DFT results

PET-OMAD-S (machine-learned potential) gives Hf3TiN2 (hafnium titanium nitride) (Amm2, orthorhombic) ((001) plane strained biaxially by +1%, remaining dimensions unchanged) an E(ε) − E(0) of 3.812 meV atom⁻¹ and a mean in-plane stress σ_∥ (positive = tensile) of 4.230 GPa.
LDA gives tellurobismuthite (Bi2Te3) ([0001] axis strained uniaxially by +1.6%) an E(ε) − E(0) of 0.902 meV atom⁻¹ and a σ_uniaxial (tensile > 0) of 0.535 GPa.
CHGNet 0.3.0 (machine-learned potential) gives AlB2Fe2 MAB phase ((001)-plane biaxial strain: +0.8%) an E(ε) − E(0) of 0.807 meV atom⁻¹ and a mean in-plane stress σ_∥ (positive = tensile) of 1.716 GPa.
r2SCAN predicts that AgCdCuGeSe2Te2 (P1, triclinic) ([010] axis strained uniaxially by -2%) has an E(ε) − E(0) of 1.180 meV atom⁻¹ and a σ_uniaxial (tensile > 0) of -0.642 GPa.
PBEsol gives In3AlN3As (Pm) (+2.4% biaxial strain in the (100) plane) an E(ε) − E(0) of 12.29 meV atom⁻¹ and a mean in-plane stress σ_∥ (positive = tensile) of 4.816 GPa.
PET-OMat-S (machine-learned potential) predicts that FeCo3Pt intermetallic (P21/m, monoclinic) ((001)-plane biaxial strain: -1.5%) has an E(ε) − E(0) of 4.214 meV atom⁻¹ and a mean in-plane stress σ_∥ (positive = tensile) of -3.865 GPa.
r²SCAN+D3(BJ) gives Br2I6NbTa (C2, monoclinic) ([010] axis strained uniaxially by -0.75%) an E(ε) − E(0) of 0.427 meV atom⁻¹ and a σ_uniaxial (tensile > 0) of -0.532 GPa.
SevenNet-l3i5 (machine-learned potential) predicts that K2NiF4-type La2NiO4 ([001] axis strained by +4.5%, remaining dimensions unchanged) (remark: not the ground state) has an E(ε) − E(0) of 20.26 meV atom⁻¹ and a σ_uniaxial (tensile > 0) of 10.02 GPa.